We ran PET-OMat-S+D3(BJ) (machine-learned potential) on Ga2In2SSe3 in Pm ((001)-plane biaxial strain: -1%) (remark: without LO-TO splitting) and found that its highest optical phonon frequency at Γ is 293 cm^-1. We ran DD-RSH-CAM on CsKNa2Se2 (cesium potassium sodium selenide) in P4mm (at the lattice parameters of CsKNa2S2) and found that its computed min. direct gap is 4.122 eV.